| Compound | Space group | System | Functional | Remark | Result | experiment |
|---|---|---|---|---|---|---|
| InBAsSb | Pmm2 | - | MACE-MPA-0 (machine-learned potential) | without LO-TO splitting | highest Γ-point phonon frequency 404 cm^-1 | - |
| GeBiSbTe4 | R3m | - | rev-vdW-DF2 | - | density of states N(E) averaged over approximately EF ± 0.2 eV 0.174 states/eV per atom | - |
| ZrSnS2Se2 | - | sheet, +3% biaxial strain in its plane | PBEsol | - | E_vac − E_VBM 6.10 eV | - |
| Hf2ZrS6 | R-3 | (0001)-plane biaxial strain: -1% | PBE+D3(BJ) | - | minimum optical phonon frequency ω_min at the Γ point (imaginary modes negative) 57.59 cm^-1 | - |
| CoGe | Pnma | - | TPSS | doubtful: it includes the strain energy of another functional's geometry | formation energy from the elements -0.23 eV/atom | - |
| Mg3Sb2 | Pn-3m | - | PBE | doubtful: the gap is so narrow that the bands may be crossed or inverted | calculated minimum direct band gap 0.184 eV | - |
| Be2BiBr | P3m1 | - | LDA | - | density of states N(E) averaged over approximately EF ± 0.2 eV 0.164 states/eV per atom | - |
| ordered Hf0.5Zr0.5O2 | Pc | ε_[010] = +2%, uniaxial | GW (G0W0@PBE) | - | calculated bandgap 5.38 eV | - |
| Fe6PtAu | P4/mmm | under uniaxial strain of +1.5% in the [110] direction, other dimensions fixed | PBEsol | - | density of states N(E) averaged over approximately EF ± 0.2 eV 1.005 states/eV per atom; near-EF spin polarization -63.66 %; largest atomic spin magnetic moment 2.675 μ_B; E(ε) − E(0) 2.703 meV atom⁻¹; longitudinal stress in uniaxial tension (+) or compression (−) 4.468 GPa | - |
| ordered Sn0.375Ge0.375Si0.25 | P3m1 | - | PBEsol | - | length of lattice vector a 4.186 angstrom; cell parameter along the c axis 13.79 angstrom; ρ 5.001 g/cm³; mean NN distance 2.528 angstrom | - |
| CaCdF4 | P4/nmm | - | PBE+D3(BJ) | - | mean atomic volume 14.6 Å³ per atom | - |
| La2NCl3 | Ibam | - | PBE | - | mean atomic volume 25.3 Å³ per atom | - |
| IrSi2 | Fm-3m | ε_[001] = -1.2%, uniaxial | optB88-vdW | - | mean atomic volume 16.0 Å³ per atom | - |
| ordered Ga0.2Sc0.8N | I4/m | - | HSE06 | - | calculated minimum direct band gap 2.456 eV | - |
| Mg2ZnPAs | P3m1 | - | PBE | - | minimum optical phonon frequency ω_min at the Γ point (imaginary modes negative) 110.3 cm^-1 | - |
| V2TaNbO8 | C222 | - | PBE | - | density of states N(E) averaged over approximately EF ± 0.4 eV 0.487 states/eV per atom; near-EF spin polarization 89.32 %; largest atomic spin magnetic moment 1.767 μ_B | - |
| Co3Cu2 | C2/m | (100)-plane biaxial strain: +0.8% | AM05 | - | density of states N(E) averaged over approximately EF ± 0.2 eV 1.088 states/eV per atom; near-EF spin polarization -68.53 %; largest atomic spin magnetic moment 1.548 μ_B; E(ε) − E(0) 1.083 meV atom⁻¹; mean in-plane stress σ∥ (positive = tensile) 1.966 GPa | - |
| TiTaC2 | P4/mmm | - | r2SCAN | - | mean atomic volume 10.7 Å³ per atom | - |
| Co2PdSi6 | P-3m1 | - | r2SCAN | doubtful: it includes the strain energy of another functional's geometry | formation energy from the elements -0.34 eV/atom | - |
| rock-salt NaF | Fm-3m | - | GW (G0W0@PBE) | - | calculated bandgap 10.36 eV | band gap = 11.6 eV (NaCl structure) |
| antiperovskite ZnCNi3 | - | (001) biaxial strain, ε∥ = +3%, ε⊥ = 0 | LDA (VWN) | - | density of states N(E) averaged over approximately EF ± 0.2 eV 0.853 states/eV per atom | - |
| ordered Ge1.5Si1.5N4 | Cc | (001) biaxial strain, ε∥ = +3%, ε⊥ = 0 | PBEsol | - | mean NN distance 1.790 angstrom; minimum first-shell coordination distance d_min of N 1.755 angstrom; longest N–neighbour distance in the first coordination sphere 1.914 angstrom | - |
| Cd2Hg2S3Se | P3m1 | (10-10)-plane biaxial strain: +1% | PBE | - | mean atomic volume 27.6 Å³ per atom | - |
| ordered HfS1.5Se0.5 | - | two-dimensional crystal | r2SCAN | - | E_vac − E_VBM 6.34 eV | - |